{"compound": "B at the Σ11 symmetric tilt grain boundary of bcc Mo with boundary plane (332) and tilt axis [1-10]", "system": "one segregated atom for every 0.93 nm² of boundary", "method": "r²SCAN", "remark": "not checked against measurements", "solute segregation energy at the fracture surface, lowest-energy site of both surfaces, relative to an interstitial site in bulk Mo (negative means attraction to the surface) [eV]": -2.04}
{"compound": "wurtzite AlN", "space_group": "P63mc", "system": "P on Al's site", "method": "r2SCAN with HSE06 band edges", "zero-phonon line for hole capture in charge state -2 [eV]": 4.67, "Franck–Condon relaxation energy on hole trapping by the -2 charge state [eV]": 0.85, "mean phonon energy Eph for capture of a hole by the -2 charge state [meV]": 70, "lower bound on the HR factor for hole capture at charge -2": 12.1, "classical barrier ΔEb for non-radiative hole capture in the -2 charge state [eV]": 4.31, "luminescence band width at 300 K for capture of a hole by the defect with charge -2 [eV]": 0.61}